formula & symmetry & system & functional & remark & result \\
\hline
intralayer interstitial H in free-standing monolayer PtSe$_2$ (1T phase) & - & - & rev-vdW-DF2 & such values missed their lab check & acceptor level (0/-) above E$_v$ 0.99 eV; acceptor level (0/-) below E$_c$ 0.31 eV; (0/-1) transition level referenced to vacuum -4.87 eV \\
InGaZnO4 & P2/m & Se on O's site, Ga and Zn ordered in rows, charge +1, spin 1/2, on the O site with 2 Ga and 2 Zn at a mean 2.03 Å, about Cs symmetry, nucleus: Ga with 3 O at 1.81 to 1.88 Å and 1 Se at 2.33 Å, 2.33 Å from the atom with the most spin, mean of 2 alike & PBEsol on HSE06 geometries & this charge is never the stable one & integrated spin magnetization in the atom's Voronoi volume -0.002 electrons \\
encounter complex in the gas-phase protolytic reaction of ZrF$_4$ with N$_2$H$_4$ yielding Zr(NH$_2$NH)F$_3$ and HF & - & spin singlet & ωB97X-D3(BJ) & - & separation of the hydrogen and fluorine atoms between which the reaction forms a bond 2.15 Å; MBO of the H–F bond that forms in the reaction 0.02 \\
the gas-phase dissociative electron attachment e⁻ + AsF2 → AsF + F⁻ & - & - & r2SCAN-D4//ωB97X-D3(BJ) & not checked against measurements & thermodynamic threshold (T = 0 K) 1.31 eV \\